## cubic LaZr (space group Pm-3m)
vdW-DF3-opt2 results
remark: doubtful
density of states within about 0.2 eV of the Fermi level: 1.464 states/eV per atom
mean Fermi velocity: 3.118 10⁵ m/s